Compound, Space group, Functional, Remark, Volume [Å³ per atom]
MnS6F2, C2/m, DFT (LDA), not the ground state, 17.1
U3WN8, Pm-3m, DFT-PBEsol, -, 11.3
ordered Ga0.25Al0.75P0.5As0.5, Amm2, AM05, -, 21.9
ZrHgS2, R-3m, hybrid DFT (HSE06), -, 27.8